Calculated properties

At the DFT-PBEsol level, LaMn2Si2C [P4/mmm] (spins alternating (100) planes) shows a calculated density of 6.452 g/cm³ and a mean nearest-neighbour (NN) spacing of 2.221 angstrom.
According to DFT-r2SCAN, kesterite-type SnZnCu2S4 has a computed Eg of 0.5 eV.
At the DFT-r2SCAN level, Cu2CaO2 [I41/amd, no. 141] (remark: doubtful) shows an effective mass of electrons of 0.26 m_e.
According to WC, V2ZrN [Cmmm, no. 65] has a ΔEf of -0.8 eV atom⁻¹.
At the DFT-PBEsol level, PdBa3O4 [R-3c, no. 167] shows a volume of 18 Å³ per atom.
According to DFT-PBEsol, AgPt6Fe [I4/mmm, no. 139] has a volume of 15 Å³ per atom.
At the DFT (LDA) level, FeCo2Rh [I-4m2] (remark: doubtful) shows a ΔEf of 0.1 eV atom⁻¹.
According to DFT-r2SCAN, ordered VMn2Ge0.5Si0.5 [P4/mmm, no. 123] has an elastic stiffness constant C33 of 461.3 GPa, an elastic stiffness constant C44 of 120.8 GPa, a polycrystalline Poisson's ratio ν (Hill average) of 0.283, a speed of sound (longitudinal, polycrystalline) of 7.436 km s⁻¹, a polycrystalline shear wave velocity of 4.090 km s⁻¹ and a Debye temperature from elastic constants of 602.4 K.